Simulation summary

- the gas-phase dissociative electron attachment e⁻ + GaMe2(nBu) → GaMe2⁻ + nBu: r²SCAN-D4//ωB97X-D3(BJ) (remark: not checked against measurements) 0 K thermochemical threshold energy 1.92 eV
- reaction Ru(cymene)(chd)* + O* → Ru(cyclo[C(C(CH3)2)CHCHC(CH3)CHCH])(chd)* + OH* on Ru(0001), chd: 1,3-cyclohexadiene, cymene: p-cymene: harmonic transition-state theory on optB88-vdW//rev-vdW-DF2 (remark: the same calculation in rev-vdW-DF2 missed its lab check on barriers; a bond is so stretched that an adsorbate may be little more than its pieces) log10 of the backward rate constant in site⁻¹ s⁻¹ at 300 °C and unit coverages -12.1
- Cu(111) slab with a single Mn-for-Cu substitution at 4.1 Å depth: BEEF-vdW on rescaled rev-vdW-DF2 geometries (remark: the same calculation in rev-vdW-DF2 missed its lab check on pure metals) substitutional defect formation energy E$_f$ (μ_Mn from the isolated atom, μ_Cu from the elemental solid) -2.98 eV
- C on Si's site near the interface of nitrided SiO2 on 4H-SiC(11-20), 2.3 Å into the 4H-SiC from interface 2, at a site bonded to 3 C + 1 N: HSE06 (remark: one site in one model; this method missed its lab check) C$\bar{1}$3 Fermi contact hyperfine constant A$_{iso}$ of the most spin-polarized atom, charge state -1 125.9 MHz
- Cu(acac)2 adsorbed on Al-terminated θ-CuAl2(001) precovered with 1.1 acac per nm², 1.83 nm² cell, acac: acetylacetonate: rev-vdW-DF2 (remark: it may split as it lands) minimum Cu(ads)-Cu(surf) bond distance 2.38 Å, minimum bond length from adsorbed-species copper to surface aluminum 2.51 Å, minimum bond length from adsorbed-species carbon to surface aluminum 2.09 Å, minimum bond length from adsorbed-species oxygen to surface aluminum 1.83 Å, longest C-C bond length in the adsorbate 1.52 Å, maximum C-O bond length within the adsorbate 1.52 Å
- amorphous Ga-Zn-O with Ga:Zn = 1:2, Ga atom (bonded to 4 O; 3.58 Å from the defect) at interstitial H (charge -1; as H on metal; nearest metals Zn at 1.6 Å, Zn at 1.6 Å, Zn at 2.6 Å, Zn at 2.8 Å and Zn at 3.5 Å): LAK on r²SCAN geometries (remark: such values missed their lab check; a learned potential made the glass; usually not the lowest form at this charge; includes a lasting rearrangement of the glass) ⁷¹Ga QCC (C_Q) 16.0 MHz
- gas-phase dissociation SiF(OEt)⁻ → Si(OEt)⁻ + F: ωB97M-V//ωB97X-D3(BJ) (remark: not checked against measurements; the ion is at best metastable) E$_{diss}$ at 0 K 6.12 eV
- bare TiN(100), C atom (in C3H8N; bonded to 3 H and N) of the adsorbed product of the step Hf(NEtMe)4 → Hf(NEtMe)3* + NEtMe*, coverage 0.86 per nm²: r²SCAN ΔSCF on r²SCAN+rVV10 geometries (remark: its lab check passed, but had no case like this; the product may have lower forms; the hole is probably overscreened in this small cell) binding energy of the C 1s photoemission line (zero at the Fermi level, calibrated using one measured line) 286.25 eV
- dissociation of adsorbed cyclo[CCHCH(O)CHCHCH] into cyclo[CCCH(O)CHCHCH]* and H* on Mo(110): harmonic transition-state theory on rev-vdW-DF2 (remark: this method missed its lab check on barriers) log10(k$_f$/s⁻¹) at 200 °C 2.7, log10(k$_f$/s⁻¹) at 300 °C 4.6, log10(k$_f$/s⁻¹) at 400 °C 5.9, log10 of the backward rate constant in site⁻¹ s⁻¹ at 300 °C and unit coverages 2.9
- gas-phase reaction Ga(Me-amd)3 + H2O → Ga(OH)(Me-amd)2 + HMe-amd, Me-amd: N,N'-dimethylacetamidinato: transition-state theory on r²SCAN-D4//PBE0-D3(BJ) (remark: not checked against measurements; the saddle lies below the separated products; the reactants first form a complex; the barrier from the reactants' complex may be much higher) base-10 logarithm of the per-molecule reaction rate in s⁻¹ at 200 °C and p(co-reactant) = 100 Pa 5.8, base-10 logarithm of the per-molecule reaction rate in s⁻¹ at 300 °C and p(co-reactant) = 100 Pa 4.9, base-10 logarithm of the per-molecule reaction rate in s⁻¹ at 400 °C and p(co-reactant) = 100 Pa 4.2
- an isolated pair of neutral Al and Sc atoms, lowest electronic state found, relative to the separate atoms: scalar-relativistic CCSD(T) (remark: not checked against measurements) interatomic potential energy U(r) at r = 0.15 Å 9681.0 eV, interatomic potential energy U(r) at r = 0.2 Å 5547.7 eV, interatomic potential energy U(r) at r = 0.25 Å 3492.1 eV, interatomic potential energy U(r) at r = 0.3 Å 2381.8 eV, interatomic potential energy U(r) at r = 0.35 Å 1699.1 eV, interatomic potential energy U(r) at r = 0.4 Å 1195.7 eV
- gaseous BMe2(OH2), name: aquadimethylboron: ωB97M-V//ωB97X-D3(BJ) B 2p character of the vertically ionized orbital 58 %, H 1s character of the vertically ionized orbital 14 %, B 2s character of the vertically ionized orbital 11 %, contribution from outside the free atoms' occupied shells to the orbital emptied by vertical ionisation 9 %, r$_{rms}$ (ionized orbital, vertical ionization) 1.7 Å
- Al$_3$Ti (I4/mmm), unsupported (112) film with a thickness of 1.14 nm, made, D022 structure, 5 atomic layers: r²SCAN (remark: magnetic here, unlike the bulk, perhaps spuriously) relaxed interlayer distance between layers 1 and 2 from the top 2.280 Å, relaxed interlayer distance between layers 2 and 3 from the top 2.291 Å, relaxed interlayer distance between layers 3 and 4 from the top 2.291 Å
- slab model of the monoclinic HfO$_2$ ($\bar{1}$01) surface (P21/c, free-standing, 10 cation layers), pristine surface: r²SCAN+rVV10 (remark: not checked against measurements) mean nearest-neighbor cation–anion distance in cation layer 1 from the surface (two-face average) 2.064 Å, mean nearest-neighbor cation–anion distance in cation layer 2 from the surface (two-face average) 2.122 Å, mean nearest-neighbor cation–anion distance in cation layer 3 from the surface (two-face average) 2.130 Å, mean nearest-neighbor cation–anion distance in cation layer 4 from the surface (two-face average) 2.126 Å, mean nearest-neighbor cation–anion distance in cation layer 5 from the surface (two-face average) 2.126 Å
- SiH$_4$* → SiH$_3$* + H* on F-precovered, Si-terminated tetragonal MoSi$_2$(112) (14.5 F/nm²), slab cell with a surface area of 1.24 nm²: harmonic transition-state theory on r²SCAN+rVV10//rev-vdW-DF2 (remark: the same calculation in rev-vdW-DF2 missed its lab check on clean surfaces' barriers; the surface itself rearranges; the layer has a lower arrangement that the search missed; the barrier may be too high, as the path starts above the reactants' lowest state; the saddle has no imaginary mode on a rigid slab; the layer rearranges into a higher form than its reference, and a lower one may exist; may include a further rebuilding of the surface) log10(k$_f$/s⁻¹) at 200 °C -1.4, log10(k$_f$/s⁻¹) at 300 °C 0.7, log10(k$_f$/s⁻¹) at 400 °C 2.2
- gaseous (diethylamino)silane (SiH3(NEt2)), N atom (bonded to 2 C and Si), gas phase, single molecule: RPBE ΔSCF on r²SCAN+rVV10 geometries N 1s BE (vs. E$_{vac}$, one-point calibration to experiment) 403.92 eV, shift in N 1s core ionisation energy relative to nitrogen attached to 3 H in NH$_3$ gas -1.60 eV
- CoSi (P213), randomly placed Si atoms on Co sites, 3.1 per 100 lattice sites, or 6% of the Co sites: r²SCAN on PBEsol geometries estimated relative weight of Co states in the Fermi-level PDOS 91 %, estimated relative weight of Si states in the Fermi-level PDOS 9 %
- NbI$_5$ on the Si-terminated (10$\bar{1}$2) surface of NbSi$_2$: optB88-vdW//rev-vdW-DF2 (remark: the same calculation in rev-vdW-DF2 missed its lab check; some starts fell apart, so it may be short-lived) E$_{ads}$ (negative if bound) -3.32 eV, reaction energy of formation from solid niobium, gaseous HI and gaseous H$_2$ -6.94 eV
- Si$_{22}$C$_{22}$O$_{33}$H$_{66}$ model of organosilicate glass (SiCOH) with a methyl-to-silicon ratio of 1, one triplet O2 molecule, transition state with closest guest–host pair O···H at 2.47 Å, in one cell's bottleneck centred 1.5 Å from the nearest atom of the glass without the guest: r²SCAN+rVV10 (remark: the glass is a bond-switching model; the search can miss sites where the gas takes an electron or reacts; the gas only turns or shifts at the saddle; the top is approximate, as no saddle converged) total Bader charge of the molecule -0.03 e, spin moment on the molecule normalized to the free-molecule value 0.99, molecular bond distance d$_{mol}$ 1.224 Å, maximum displacement magnitude among the glass matrix atoms 1.58 Å, glass strain energy 0.21 eV
- polar orthorhombic (Pca21) Hf0.5Zr0.5O2 with Sn on 6.25% of the cation sites, (001) film at +2% biaxial strain, one quasi-random Hf15Zr15Sn2O64 cell, single domain, axis 1 the long one and 3 along the polarization as counted from fluorite: r²SCAN (remark: not checked against measurements) C44 84 GPa, C55 49 GPa, C66 94 GPa
- Te-I, interstitial P ($\mathrm{P_{i}}$): DD-RSH-CAM closest phosphorus–tellurium distance, charge state +1 2.45 Å, closest phosphorus–tellurium distance, charge state -1 2.43 Å
- GaN (P6$_3$mc), Ga-site B at a full basal ⟨a⟩ screw dislocation, Burgers vector 1/3⟨11-20⟩, line along ⟨11-20⟩, core structure: shuffle set, in the middle of a six-membered ring, one defect per 12.7 Å of line: r²SCAN shortest interatomic distance to B at the core in charge state 0 1.46 Å, q_Löwdin(B) at the dislocation core, defect charge q = 0 0.41 e, distance from the dislocation core center to the most stable site, q = 0 2.2 Å, excess Voronoi cell volume in the defect-free core at its preferred segregation site (charge state 0) 0.2 %
- Ge (Fd$\bar{3}$m), H on an interstitial site at the Shockley partial with a 90° angle between Burgers vector and dislocation line, Burgers vector 1/6⟨112⟩, line along ⟨110⟩, glide plane (111), core structure: glide set, with the double-period reconstruction, one defect per 16.1 Å of line: HSE06 on r²SCAN geometries (remark: not checked against measurements; an electronic state is unsure) ground-state charge of the core-segregated defect with E$_F$ at the middle of the band gap -1 e, lowest-formation-energy charge state in the bulk crystal, E$_F$ at midgap 1 e, Fermi level above the bulk VBM at which the defect at the core changes between charge states +1 and -1 0.31 eV, bulk defect level (+1/-1) above E$_v$ 0.47 eV
- 4H-SiC, N–N defect pair ($\mathrm{N_{i}}$–$\mathrm{N_{i}}$), 4H polytype, charge +1, spin 1/2, about C1 symmetry, nucleus: N with 2 C at 1.42 to 1.43 Å and 1 Si at 1.67 Å, part of the defect and with the most spin: r²SCAN on HSE06 geometries (remark: this charge is never the stable one) ¹⁴N NQCC 3.39 MHz, Voronoi spin population of the atom 0.204 electrons
- amorphous InGaZnO4 of low density (5.24 g/cm³), In atom (bonded to 5 O; to 6 O without the defect; 2.31 Å from the defect) at an O vacancy (charge +2; the missing O was bonded to 2 In, 1 Ga and 1 Zn; nearest metals Zn at 1.9 Å, Ga at 2.0 Å, In at 2.3 Å, In at 3.1 Å and In at 3.6 Å): LAK on r²SCAN geometries (remark: such values missed their lab check, which had only other elements; a learned potential made the glass; includes a lasting rearrangement of the glass) ¹¹⁵In NQCC (C_Q) 283 MHz
- H interstitial near the amorphous Al$_2$O$_3$/amorphous InGaZn$_4$O$_7$ interface, within amorphous Al$_2$O$_3$, 4.0 Å off interface 1, attached to 1 O in charge state q = +1, to 2 Al in charge state q = -1: HISS (remark: one site in one model; shallow levels aren't counted) Fermi-level-independent charge state in the band gap of amorphous InGaZn$_4$O$_7$ 1 e
- gas-phase reaction VCl3(SMe) → VCl3 + SMe: a collision-limit estimate on CCSD(T)//PBE0-D3(BJ) (remark: not checked against measurements; the program warned about an electronic state) log10(k∞,max/s⁻¹) at 200 °C -8.9, log10(k∞,max/s⁻¹) at 300 °C -4.2, log10(k∞,max/s⁻¹) at 400 °C -0.8
- hydrogenated amorphous SiCN with 21 atomic percent hydrogen (simulated as Si$_{46}$N$_{32}$C$_{26}$H$_{28}$), reaction Si-H + NH3 → Si-NH2 + H2 of one molecule with one Si-H bond, one typical bond, r(Si–H) = 1.48 Å, CN(attacked Si) = 1 H + 1 N + 2 C, CN(leaving H) = 1 Si: r²SCAN+rVV10 (remark: the glass is a bond-switching model; this glass's gap and easiest reactions may be those of defects) zero-point energy correction to the pre-reaction complex energy (relative to the free gas and the empty glass) 0.07 eV, zero-point correction to E$_{TS}$, with the free gas and the empty glass as reference -0.04 eV, zero-point contribution to the reaction energy (referenced to the isolated molecule and the empty glass, by-product in the gas phase) -0.16 eV
- reaction CoCp(CO)2(g) + 3 SiH2Cl2(g) → CoSi2(s) + SiCl2(g) + 5/2 C2H2(g) + 2 CO(g) + H2(g) + 4 HCl(g): r²SCAN+rVV10//rev-vdW-DF2 (remark: this method missed its lab check, putting depositions too far uphill) reaction energy without zero-point or thermal corrections 10.65 eV, Gibbs reaction energy at 200 °C, all gases at 1 bar each 5.79 eV, Gibbs reaction energy at 300 °C, all gases at 1 bar each 4.88 eV, Gibbs reaction energy at 400 °C, all gases at 1 bar each 3.97 eV
- gas-phase dissociative electron attachment e⁻ + SiH2(NHtBu)2 → SiH(NHtBu)2 + H⁻: ωB97M-V//ωB97X-D3(BJ) (remark: not checked against measurements) 0 K thermochemical threshold energy 3.26 eV
- Mo$_2$GaC MAX phase, geometry optimized at the r²SCAN level: r²SCAN with spin–orbit coupling + Boltzmann transport with a constant mean free path (remark: the same calculation in r2SCAN missed its lab check; the mean Hall coefficient's sign depends on the scattering that is assumed; so anisotropic that a polycrystal's value can lie far from the mean) weak-field ordinary Hall coefficient at 295 K with the magnetic field along the a axis -0.846 ×10⁻¹⁰ m³/C, low-field ordinary Hall coefficient R$_H$ at 295 K for B ∥ c 0.388 ×10⁻¹⁰ m³/C, directional mean of the ordinary Hall coefficient for ω$_{cτ}$ ≪ 1 at 295 K (R$_H$ < 0 for electrons) -0.435 ×10⁻¹⁰ m³/C
- a free-standing (001) film of 6 cation layers cut from monoclinic (P21/c) ZrO2, with 2 NH3 taken up on each face per 27 Å² cell: HSE06 on r²SCAN+rVV10 geometries (remark: not checked against measurements; sensitive to the arrangement of H) vacuum-level difference ΔE$_{vac}$ between the two sides (absolute value) 0.00 eV, IE shift vs. bare film (from bulk E$_v$, avg. of both faces) -3.01 eV